DFT results

Calculations on CaV4S8 in F-43m, #216 with r²SCAN yield a shear modulus of 19 GPa and a Young's modulus of 51 GPa.
Calculations on cubic BaZrO3 in Pm-3m with r²SCAN+rVV10 yield a bulk modulus of 168 GPa.
With HSE06, we obtain for Li2Ti2O5 in Ccc2 an energy of formation of -2.9 eV per atom.
With r²SCAN, we obtain for a (111)-oriented Co3Al2Si surface in P4/mmm, #123 a surface energy of 2.3 J/m².
Calculations on Ba2GeAs2 in P2_1/c, #14 with r²SCAN+rVV10 yield a shear modulus of 24 GPa and a Young's modulus of 61 GPa.
Calculations on ScAg2 in I4/mmm, #139 with r²SCAN yield a shear modulus of 40 GPa and a Young's modulus of 106 GPa.
With r²SCAN, we obtain for Ba3Fe3SbSi2O14 in P321 a volume of 14 Å³ per atom.
With r²SCAN, we obtain for RbSbTeO6 in Imma, #74 a density of 5.44 g/cm³, an energy above competing phases of -88 meV/atom and a cohesive energy of 4.01 eV/atom.